Formula  Space group  Method  Remark  Result
Na3 P2 Sb1 Sr3  P-62m  PET-OMat-S (machine-learned potential)  -  shear modulus (Hill average) 25.76 GPa; Young's modulus (Hill average) 61.66 GPa; elastic constant C11 63.68 GPa; elastic constant C12 15.85 GPa; elastic constant C13 17.65 GPa; elastic constant C33 76.54 GPa
Hf2N2Se  Immm  MACE-MPA-0 (machine-learned potential)  -  shear modulus (Hill average) 51.71 GPa; Young's modulus (Hill average) 133.2 GPa; Poisson's ratio (Hill average) 0.288; longitudinal speed of sound in a polycrystal 4.452 km/s; transverse speed of sound in a polycrystal 2.431 km/s; elastic Debye temperature 310.3 K
Hf2Cu2Si2AsP  P4mm  PET-OMat-S (machine-learned potential)  -  shear modulus (Hill average) 69.07 GPa; Young's modulus (Hill average) 176.0 GPa; elastic constant C11 241.0 GPa; elastic constant C12 86.95 GPa; elastic constant C13 92.03 GPa; elastic constant C33 162.7 GPa
Bi1 Ca1 I1 O2  Cmcm  PBEsol  -  shear modulus (Hill average) 21.82 GPa; Young's modulus (Hill average) 56.42 GPa; Poisson's ratio (Hill average) 0.293; longitudinal speed of sound in a polycrystal 3.398 km/s; transverse speed of sound in a polycrystal 1.840 km/s; elastic Debye temperature 221.5 K
Ir2 La1 Zr2  I4/mmm  PET-MAD-S 1.6 (machine-learned potential)  -  shear modulus (Hill average) 18.92 GPa; Young's modulus (Hill average) 53.79 GPa; elastic constant C11 168.0 GPa; elastic constant C12 94.41 GPa; elastic constant C13 85.97 GPa; elastic constant C33 163.2 GPa
Bi1 Sc1 Zr1  I4/mmm  PET-OMAD-S (machine-learned potential)  -  shear modulus (Hill average) 35.49 GPa; Young's modulus (Hill average) 92.51 GPa; elastic constant C11 108.7 GPa; elastic constant C12 68.95 GPa; elastic constant C13 49.70 GPa; elastic constant C33 153.7 GPa
Mg5 Zr3  I4/mmm  PET-OMAD-S (machine-learned potential)  -  shear modulus (Hill average) 28.26 GPa; Young's modulus (Hill average) 73.29 GPa; elastic constant C11 76.65 GPa; elastic constant C12 53.91 GPa; elastic constant C13 49.06 GPa; elastic constant C33 83.75 GPa
Cl1 I5 Ir3 P3  P31m  rVV10  -  shear modulus (Hill average) 18.84 GPa; Young's modulus (Hill average) 49.50 GPa; elastic constant C11 108.5 GPa; elastic constant C12 34.68 GPa; elastic constant C13 21.31 GPa; elastic constant C33 54.18 GPa
Al4 In1 N3 P2  R3m  PBEsol  -  shear modulus (Hill average) 51.68 GPa; Young's modulus (Hill average) 135.5 GPa; elastic constant C11 191.1 GPa; elastic constant C12 78.36 GPa; elastic constant C13 69.76 GPa; elastic constant C33 267.8 GPa
Cu4 V1  C2/m  PET-OMat-S (machine-learned potential)  not the ground state  shear modulus (Hill average) 41.22 GPa; Young's modulus (Hill average) 111.4 GPa; highest zone-centre vibration of the computed cell 257.2 cm⁻¹; Poisson's ratio (Hill average) 0.351; longitudinal speed of sound in a polycrystal 4.657 km/s; transverse speed of sound in a polycrystal 2.233 km/s
rock-salt RbH  Fm-3m  PBEsol  -  shear modulus (Hill average) 9.12 GPa; Young's modulus (Hill average) 21.98 GPa; elastic constant C11 28.17 GPa; elastic constant C12 4.57 GPa; elastic constant C44 7.67 GPa; highest zone-centre vibration of the computed cell 577.3 cm⁻¹
S1 Se1 Te2 Zn4  P-42m  PET-MAD-S 1.6 (machine-learned potential)  -  shear modulus (Hill average) 27.15 GPa; Young's modulus (Hill average) 69.97 GPa; elastic constant C11 78.81 GPa; elastic constant C12 43.36 GPa; elastic constant C13 43.80 GPa; elastic constant C33 77.49 GPa
Mo4 Nb1 Ta1  Cmm2  PET-OMAD-S (machine-learned potential)  -  shear modulus (Hill average) 74.13 GPa; Young's modulus (Hill average) 200.5 GPa; Poisson's ratio (Hill average) 0.352; longitudinal speed of sound in a polycrystal 5.345 km/s; transverse speed of sound in a polycrystal 2.552 km/s; elastic Debye temperature 339.2 K
Al2 Ga1 P3  Imm2  GFN1-xTB (tight binding)  -  shear modulus (Hill average) 37.85 GPa; Young's modulus (Hill average) 95.65 GPa; Poisson's ratio (Hill average) 0.264; Vickers hardness (empirical estimate) 5.716 GPa; longitudinal speed of sound in a polycrystal 6.538 km/s; transverse speed of sound in a polycrystal 3.705 km/s
Fe2 Ge1 Sn1  P4/mmm  PET-OMat-S (machine-learned potential)  -  shear modulus (Hill average) 46.83 GPa; Young's modulus (Hill average) 126.6 GPa; elastic constant C11 200.4 GPa; elastic constant C12 127.1 GPa; elastic constant C13 96.17 GPa; elastic constant C33 236.7 GPa
Ag2 S2 Sr1  I4/mmm  r2SCAN  -  shear modulus (Hill average) 19.14 GPa; Young's modulus (Hill average) 52.29 GPa; elastic constant C11 114.4 GPa; elastic constant C12 42.52 GPa; elastic constant C13 39.50 GPa